According to HSE06, a (001) slab of ordered CuGaSe₁.₅S₀.₅ (C2, no. 5) (top layer Cu, then Se, from the bulk band edges) has an ionization potential of 5.58 eV. At the r²SCAN level, a (103) slab of Cu₃Sr₂O₄Br₂ (I4/mmm, no. 139) (top layer a half-occupied layer of Cu, then O₂Br, from the bulk band edges) shows an ionization potential of 4.40 eV. At the r²SCAN level, the (10-1) surface of SrSeO3 (P21/m) (ending in Se over 2 O, from the bulk band edges) shows an ionization potential of 6.19 eV. At the HSE06 level, a (110) slab of AgTeO₅N (Pbcn, no. 60) (top layer Ag, then 2 O, from the bulk band edges) shows an ionization potential of 7.27 eV.